Task: estimate the RPBE result for a single Zr adatom at an A step (with a square microfacet) of Co(0001).
Answer: step-foot site energy referenced to the terrace -0.628 eV

Task: estimate the RPBE result for a single Sn adatom at an A step (with a square microfacet) of Os(0001).
Answer: step-foot site energy referenced to the terrace -1.050 eV

Q: What does DFT (PBEsol) give for an isolated Bi adatom at the B-type step (triangular microfacet) on Rh(111)?
A: The step-foot site energy referenced to the terrace is -0.717 eV.

Q: What does RPBE give for a single Au adatom at an A step (with a square microfacet) of Re(0001)?
A: The step-foot site energy referenced to the terrace is -0.488 eV.